Computed values

GGA-PBEsol gives a neutral vanadium-on-Al antisite defect in V₃W₂Al (P4/mmm) (24-atom supercell, referenced to the pure elements) a formation energy of 0.6 eV.

vdW-DF3-opt2 predicts that the (001) surface of KLiCu2Br4 (I222) (8.3 Å film) (remark: doubtful: it includes the strain energy of another functional's geometry) has a surface formation energy of 0.2 J/m².

GGA-PBEsol predicts that Te-site Se (Se(Te)) (next to 3 Sc) in BaScCuTe₃ (P2₁/m) (1 out of 18) (remark: doubtful: it relaxed to a cell whose proportions differ from the given one's by over 8%) has a calculated electronic gap between occupied and empty levels of 0.033 eV.

HSE gives the (0 0 1) face of MgY₂F₈ (C2/m) (12.9 Å thick layer) a calculated VBM–CBM gap of 8.4 eV.

r²SCAN gives HfPdNiAl (P-3m1) an electronic density of states near the Fermi level (within about 0.4 eV) of 0.481 states/eV per atom.

MACE-MPA-0 (machine-learned potential) predicts that IrRh₂NiAl₄ (R-3m) (remark: doubtful: the cell is unstable against strain in DFT) has an elastic tensor component C44 of 65.12 GPa, a Poisson's ratio from the Hill-averaged bulk and shear moduli of 0.325, a vL (polycrystal) of 5.914 km s⁻¹, a S-wave velocity of the polycrystalline material of 3.013 km s⁻¹ and a Debye characteristic temperature from elastic data of 424.0 K.

r²SCAN predicts that the (010) surface of NiSiSe (Pca21) (11.4 Å film) has a surface formation energy of 0.6 J/m².

GGA-PBEsol gives MgPd₇As₂Te₂ (I4/mmm) an electronic density of states near the Fermi level (within about 0.4 eV) of 0.403 states/eV per atom.

r²SCAN gives a neutral Tl vacancy (V(Tl)) in K₂TlInO₄ (P2/m) (periodic cell with 32 atoms) an average nearest-neighbor outward relaxation at the defect site of 0.218 Å and a maximum host-atom displacement Δr_max of 0.226 Å.

MS-PBEl predicts that the (1 0 0) face of Ti₃B₄ (Immm) (7.6 Å thick layer) (remark: doubtful: it includes the strain energy of another functional's geometry) has a surface formation energy of 3.6 J/m².

r²SCAN predicts that a neutral N vacancy (V(N)) (next to 3 In and 1 Sc) in ScInAlN₃ (P3m1) (periodic cell with 48 atoms) has a largest on-site spin moment of 0.087 Bohr magnetons.

PET-OMAD-S+D3(BJ) (machine-learned potential) predicts that Al₄SeS₃Te₂ (Cm) has a bulk modulus B0 of 29 GPa.

vdW-DF2 predicts that TaPd5Al4 (P4/mmm) has an electronic density of states near the Fermi level (within about 0.2 eV) of 0.435 states/eV per atom.

HISS gives the (1 1 0) face of ScRhCuAl (F-43m) (8.7 Å thick layer) (remark: doubtful: it includes the strain energy of another functional's geometry) a surface formation energy of 1.5 J/m².

r2SCAN+SOC gives Ta₄Rh₅ (I4/mmm) an electronic density of states near the Fermi level (within about 0.2 eV) of 0.812 states/eV per atom.

r²SCAN predicts that a sheet of Si₂Te₃ (silicon sesquitelluride) (P-31m) (N = 2 layers) has a calculated VBM–CBM gap of 0.0 eV. Experiment gives bulk Si2Te3 (hexagonal, P-31c) a band gap of 1.89 eV.